Simulation summary

LaCoAl5 in No. 123 by PBEsol+DMFT -> largest long-lived d-shell local moment in the paramagnetic state 0.071 μB, largest instantaneous d-shell magnetic moment 1.336 μB, ratio of the quasiparticle effective mass to the band mass 1.094
Ca2CoPtN in P4/mmm by PBEsol+DMFT -> largest long-lived d-shell local moment in the paramagnetic state 1.409 μB, largest instantaneous d-shell magnetic moment 1.841 μB, ratio of the quasiparticle effective mass to the band mass 3.936